Calculated properties

optB88-vdW predicts that AlV4C2P (space group P-6m2) has a D(E) averaged from about 0.2 eV below to about 0.2 eV above EF of 0.504 states/eV per atom. r2SCAN gives TiCu5 (space group Cmmm) a D(E) averaged from about 0.2 eV below to about 0.2 eV above EF of 0.701 states/eV per atom. LDA predicts that PdMoTi2 (space group Fm-3m) has a D(E) averaged from about 0.2 eV below to about 0.2 eV above EF of 0.468 states/eV per atom and an avg. Fermi velocity vF of 3.791 10⁵ m/s. HISS gives AlSc2P (space group Cmcm) a D(E) averaged from about 0.2 eV below to about 0.2 eV above EF of 0.273 states/eV per atom. r2SCAN+D3(BJ) predicts that Ti3Se4Te2 (space group P3m1) has a D(E) averaged from about 0.2 eV below to about 0.2 eV above EF of 0.327 states/eV per atom. PBEsol+SOC predicts that LaV2Si2C (space group P4/mmm) has a D(E) averaged from about 0.2 eV below to about 0.2 eV above EF of 0.626 states/eV per atom. LDA (VWN) gives CuPdPtHf (space group I-4m2) a D(E) averaged from about 0.2 eV below to about 0.2 eV above EF of 0.367 states/eV per atom and an avg. Fermi velocity vF of 5.505 10⁵ m/s. HSE06 gives VGa (space group Cmcm) (+1.5% biaxial strain in the (001) plane) a D(E) averaged from about 0.2 eV below to about 0.2 eV above EF of 0.246 states/eV per atom and an avg. Fermi velocity vF of 4.752 10⁵ m/s.